Calculated properties

Compound & Space group & System & Method & Average distance between the defect C and its 4 neighbouring Ga atoms in a supercell of 64 lattice sites sampled at a single k-point [Å] \\
\hline
zinc blende GaAs & F$\bar{4}$3m, #216 & C at the As position next to Te at the As position, Cs-symmetric defect, net charge 0 & RPBE at r2SCAN's lattice & 2.043 \\